Simulation summary

| Crystal | Space group | Method | Result |
|---|---|---|---|
| GdNiSb<sub>2</sub> | P4/nmm | r2SCAN meta-GGA | bare intraband plasma frequency ħω_p 3.75 eV; lowest of the three principal unscreened plasma energies 2.05 eV; lowest-energy plasmon 16.07 eV; Q<sub>LSP</sub> (−ε′/ε″) at 633 nm 0.20; solar absorptivity of the opaque material 41 %; visible light transmittance of a 10 nm film 36 % |
| Au<sub>4</sub>Al<sub>2</sub>Sn | R-3m | r2SCAN meta-GGA | bare intraband plasma frequency ħω_p 6.00 eV; lowest of the three principal unscreened plasma energies 4.46 eV; lowest-energy plasmon 12.09 eV; Q<sub>LSP</sub> (−ε′/ε″) at 633 nm 0.99; solar absorptivity of the opaque material 22 %; visible light transmittance of a 10 nm film 16 % |
| Y<sub>3</sub>IrIn<sub>5</sub> | P-62m | r2SCAN meta-GGA | bare intraband plasma frequency ħω_p 3.03 eV; lowest of the three principal unscreened plasma energies 2.81 eV; lowest-energy plasmon 12.75 eV; solar absorptivity of the opaque material 49 %; visible light transmittance of a 10 nm film 24 %; width of the hyperbolic frequency range 0.00 eV |
| La<sub>3</sub>Pd<sub>2</sub>Zn<sub>4</sub> | C2/m | r2SCAN meta-GGA | bare intraband plasma frequency ħω_p 3.85 eV; lowest of the three principal unscreened plasma energies 3.28 eV; lowest-energy plasmon 11.76 eV; Q<sub>LSP</sub> (−ε′/ε″) at 633 nm 1.3; solar absorptivity of the opaque material 32 %; visible light transmittance of a 10 nm film 43 % |
| La<sub>3</sub>Ru<sub>2</sub>B<sub>2</sub>N<sub>3</sub> | I4/mmm | r2SCAN meta-GGA | bare intraband plasma frequency ħω_p 4.16 eV; lowest of the three principal unscreened plasma energies 1.17 eV; lowest-energy plasmon 11.31 eV; solar absorptivity of the opaque material 47 %; visible light transmittance of a 10 nm film 40 %; width of the hyperbolic frequency range 0.56 eV |
| MgHf<sub>2</sub>Pt<sub>2</sub> | P4/mbm | r2SCAN meta-GGA | bare intraband plasma frequency ħω_p 3.92 eV; lowest of the three principal unscreened plasma energies 3.20 eV; lowest-energy plasmon 14.55 eV; Q<sub>LSP</sub> (−ε′/ε″) at 633 nm 0.05; solar absorptivity of the opaque material 41 %; visible light transmittance of a 10 nm film 29 % |
| Ca5Pd4Pt | P4/mmm | r2SCAN meta-GGA | bare intraband plasma frequency ħω_p 4.11 eV; lowest of the three principal unscreened plasma energies 3.90 eV; lowest-energy plasmon 9.89 eV; Q<sub>LSP</sub> (−ε′/ε″) at 633 nm 1.4; solar absorptivity of the opaque material 31 %; visible light transmittance of a 10 nm film 46 % |
| Al<sub>2</sub>SbO<sub>6</sub> | P4<sub>2</sub>/mnm | r2SCAN meta-GGA | bare intraband plasma frequency ħω_p 1.65 eV; lowest of the three principal unscreened plasma energies 1.19 eV; lowest-energy plasmon 1.09 eV; photon-energy span of the clear window above the plasmon 0.02 eV; solar absorptivity of the opaque material 83 %; visible light transmittance of a 10 nm film 90 % |
| PrRhGe3 | I4mm | r2SCAN meta-GGA | bare intraband plasma frequency ħω_p 4.14 eV; lowest of the three principal unscreened plasma energies 4.04 eV; lowest-energy plasmon 15.83 eV; Q<sub>LSP</sub> (−ε′/ε″) at 633 nm 0.08; solar absorptivity of the opaque material 43 %; visible light transmittance of a 10 nm film 21 % |
| YMgHg2 | Fm-3m | r2SCAN meta-GGA | bare intraband plasma frequency ħω_p 5.89 eV; lowest-energy plasmon 9.38 eV; Q<sub>LSP</sub> (−ε′/ε″) at 633 nm 0.53; solar absorptivity of the opaque material 34 %; visible light transmittance of a 10 nm film 23 %; interband ε<sub>2</sub> averaged over 800–2500 nm 29 |
| SrYAl | Cmcm | r2SCAN meta-GGA | bare intraband plasma frequency ħω_p 2.69 eV; lowest of the three principal unscreened plasma energies 1.23 eV; lowest-energy plasmon 10.60 eV; Q<sub>LSP</sub> (−ε′/ε″) at 633 nm 0.13; solar absorptivity of the opaque material 48 %; visible light transmittance of a 10 nm film 36 % |
| Cu<sub>5</sub>Au<sub>2</sub>Si | I4/mmm | r2SCAN meta-GGA | bare intraband plasma frequency ħω_p 7.22 eV; lowest of the three principal unscreened plasma energies 6.99 eV; lowest-energy plasmon 12.89 eV; Q<sub>LSP</sub> (−ε′/ε″) at 633 nm 1.0; solar absorptivity of the opaque material 28 %; visible light transmittance of a 10 nm film 35 % |